{"compound": "freestanding (101)-oriented tetragonal HfO2 (P42/nmc) thin film with a thickness of 6 cation layers", "system": "orientation given for a 3.6 × 3.6 × 5.2 Å bulk cell, uncapped, beryllium doping in the outermost cation plane, 1 Be in place of Hf with 1 oxygen vacancy per 45 Å² cell", "method": "LDA on r²SCAN+rVV10 geometries", "remark": "not checked against measurements; the doped film is only metastable", "solution energy (taking up wurtzite BeO and giving off monoclinic HfO2) [eV per Be]": 1.088, "change in vacuum-level offset upon doping (face nearer the dopants minus far face) [eV]": 0.04}